DFT results

MgMoRh2 (space group P4/mmm) by DFT (PBEsol) (remark: without LO-TO splitting) -> highest phonon wavenumber at q = 0 (without LO–TO splitting) 295 1/cm
hexagonal MnCoGe, +3% uniaxial strain along [11-20] by HSE03 (remark: without LO-TO splitting) -> highest phonon wavenumber at q = 0 (without LO–TO splitting) 269 1/cm
Li7O2Cl3 (space group I4/mmm) by vdW-DF3-opt1 (remark: without LO-TO splitting) -> highest phonon wavenumber at q = 0 (without LO–TO splitting) 598 1/cm
LaGaSe2 (space group Pmn21) by PET-OMat-S (machine-learned potential) (remark: without LO-TO splitting) -> highest phonon wavenumber at q = 0 (without LO–TO splitting) 214 1/cm
SrZrSi2O7 (space group C2) by DFT (PBEsol) (remark: without LO-TO splitting) -> highest phonon wavenumber at q = 0 (without LO–TO splitting) 954 1/cm
ordered CdSe0.5Te0.5 (space group I-42d) by DFT (r2SCAN) (remark: without LO-TO splitting) -> highest phonon wavenumber at q = 0 (without LO–TO splitting) 179 1/cm
HfTi3Mo2Pt2 (space group I4mm), +2.4% biaxial strain in the (110) plane, other dimensions held by DFT (PBEsol) (remark: without LO-TO splitting) -> highest phonon wavenumber at q = 0 (without LO–TO splitting) 275 1/cm
MoSi (space group P4/nmm) by DFT (PBEsol) (remark: without LO-TO splitting) -> highest phonon wavenumber at q = 0 (without LO–TO splitting) 380 1/cm
SnGe3Se3Te (space group Pm) by r2SCAN+rVV10 (remark: without LO-TO splitting) -> highest phonon wavenumber at q = 0 (without LO–TO splitting) 225 1/cm
TiMoGe2Si2 (space group Amm2), +2% uniaxial strain along [001], other dimensions held by DFT (r2SCAN) (remark: without LO-TO splitting) -> highest phonon wavenumber at q = 0 (without LO–TO splitting) 329 1/cm
KAcTe2 (space group P6_3/mmc) by DFT (r2SCAN) (remark: without LO-TO splitting) -> highest phonon wavenumber at q = 0 (without LO–TO splitting) 142 1/cm
KBiSe2 (space group R3m), at 4.5 GPa by DFT (PBEsol) (remark: without LO-TO splitting) -> highest phonon wavenumber at q = 0 (without LO–TO splitting) 179 1/cm